At the PBE level, the (11-20) surface of Ga5As2Sb3 [R3m] (6.3 Å film) (remark: doubtful: it includes the strain energy of another functional's geometry) shows a specific surface energy of 0.5 J m-2.

According to LDA, the (100) surface of Ni2GeSi [P21] (4.5 Å film) has a specific surface energy of 1.0 J m-2.

According to LDA, a sheet of O1-NiO2 [P-3m1] (1 layer) has an E$_{vac}$ − E$_{CBM}$ of 7.4 eV.

At the HSE06 level, the neutral phosphorus vacancy (VP) (site 3 of 3) in InAl$_{4}$P$_{3}$As$_{2}$ [Cm, monoclinic] (30-atom supercell) (remark: doubtful) shows a net spin magnetic moment per cell of 0.000 μB and a highest spin moment of any atom of 0.000 μB.

At the PBEsol level, the (100) surface plane of NaAgO$_{2}$ [C2/m, monoclinic] (film thickness 11.2 Å) shows an ionisation energy of 5.5 eV.

At the LDA level, the (010) surface plane of Ga$_{2}$AlAs$_{3}$ [Imm2, orthorhombic] (film thickness 12.1 Å) (remark: doubtful: it includes the strain energy of another functional's geometry) shows a specific surface energy of 0.8 J m-2.

At the PBEsol level, LaScTa₂O₈ [Cm, monoclinic] (remark: doubtful) shows a m$_{h}$* (harmonic average over directions) of 4.304 m₀.

According to PW91, a neutral In vacancy in Heusler LiAg2In [Fm-3m] (32-atom cell) has a density of states N(E) averaged over approximately E$_{F}$ ± 0.4 eV of 0.298 states/eV per atom.

According to PBEsol, TiZrO4 [P21/c] has a volume of 11 Å^3/atom.

At the r²SCAN level, a neutral C vacancy in Al2CTe [R3m] (28-atom cell) shows a net spin magnetic moment per cell of 2 μB and a highest spin moment of any atom of 0.079 μB.

According to PBEsol, oxygen at the fluorine position (OF) (1-fold site) in TlAlF$_{4}$ (thallium tetrafluoroaluminate) [P4/mmm, tetragonal] (12.5% O-doped) has an a-axis lattice constant of 3.620 Å, a length of lattice vector c of 6.329 Å, an average distance from the dopant atom to the nearest neighboring atom of 1.898 Å and a volume change per atom of -1.662 %.

According to PBE, Pb₄SSeTe₂ [R3m] has an elastic constant C$_{13}$ of 32.55 GPa, an elastic constant C$_{33}$ of 65.19 GPa, an elastic constant C$_{44}$ of 39.23 GPa and a Hill-averaged Poisson ratio of 0.249.

According to r²SCAN, SnGeSi$_{4}$O$_{12}$ [C222, orthorhombic] has a volume of 15 Å^3/atom.

At the LDA level, the neutral germanium vacancy (VGe) (next to 4 Si) in Ge$_{3}$Si$_{2}$ [R$\bar{3}$m, rhombohedral] (30-atom supercell) (remark: doubtful) shows a computed E$_{LUMO}$ − E$_{HOMO}$ of 0.000 eV.

According to LDA, In$_{2}$PO$_{5}$ [P$\bar{1}$, triclinic] has a formation energy per atom of -2.2 eV per atom.

At the PET-OMAD-S (machine-learned potential) level, Zr$_{3}$CN$_{2}$ [P$\bar{3}$m1, trigonal] shows an elastic constant C$_{44}$ of 172.1 GPa.

At the LDA level, oxygen at the nitrogen position (ON) (site 1 of 4) in Mg$_{2}$GeSiN$_{4}$ [Pc, monoclinic] (1-in-16 replacement) shows a substitution energy of -0.9 eV.

At the PBE+D3(BJ) level, a sheet of MoPBr [P63mc] (1 layer) (remark: doubtful) shows an E$_{vac}$ − E$_{CBM}$ of 5.8 eV.

According to PBE+D3(BJ), HfTiZrSe$_{4}$Te$_{2}$ [Cm, monoclinic] has a formation energy per atom of -1.1 eV per atom.

According to PBE, indium at the germanium position (InGe) in a sheet of SnGeSe$_{4}$ (25% In-doped) (remark: doubtful) has a net spin magnetic moment per cell of 0.170 μB and a highest spin moment of any atom of 0.006 μB.

At the GFN1-xTB (tight binding) level, Ge3Si5 [Cm] shows a computed largest eigenvalue gap in the neighborhood of the Fermi level of 0.219 eV and a computed E$_{LUMO}$ − E$_{HOMO}$ of 0.219 eV.

At the MACE-MPA-0 (machine-learned potential) level, the (110) surface plane of Co$_{2}$AgCu [P4mm, tetragonal] (film thickness 3.8 Å) shows a specific surface energy of 1.6 J m-2.

According to PBE, Ti$_{2}$PdZn [P4mm, tetragonal] has a volume of 16 Å^3/atom.

At the r²SCAN level, a neutral oxygen interstitial (O$_{i}$) in rutile-type iridium(IV) oxide (24-atom supercell) shows a density of states N(E) averaged over approximately E$_{F}$ ± 0.4 eV of 0.443 states/eV per atom.

According to PBEsol, the (010) surface of Ta2W3Mo [Cmm2] (4.5 Å film) has a mean nearest-neighbour distance of 2.604 Å, a film thickness (nucleus to nucleus) of 2.291 Å and a minimum atomic pair distance r$_{min}$ of 2.535 Å.

At the MACE-MPA-0 (machine-learned potential) level, pseudocubic cadmium indium selenide shows a formation energy per atom of -0.6 eV per atom.

According to r2SCANh, neutral antisite tellurium on the tin sublattice (TeSn) (next to 2 Se and 1 Te) in SnGeSeTe [Pm, monoclinic] (32-atom supercell) has a computed largest eigenvalue gap in the neighborhood of the Fermi level of 0.524 eV and a computed E$_{LUMO}$ − E$_{HOMO}$ of 0.524 eV.

At the AM05 level, a (001) film of Pt$_{2}$GeSi (thickness t ≈ 7 Å (ordered-cell indices), Sn substitution at the outermost Ge sites) shows a density of states N(E) averaged over approximately E$_{F}$ ± 0.2 eV of 0.357 states/eV per atom.

At the PBEsol level, the (110) surface plane of zinc-blende SiGe [F$\bar{4}$3m, cubic] (5.9 Å thick hydrogen-passivated film) shows a surface formation energy with respect to the bulk and H$_{2}$ molecules of 0.257 J m-2.

At the PBE level, a sheet of WMoSe$_{3}$Te [C2/m, monoclinic] (layer count 2) shows an E$_{vac}$ − E$_{CBM}$ of 3.6 eV.

At the LDA level, a sheet of SnPtS4 [C2/m] (2 layers) shows a cleaving energy of 0.3 J m-2.

According to PBEsol, the (010) surface of Ta3WMo2 [Amm2] (4.8 Å film) has a specific surface energy of 3.4 J m-2.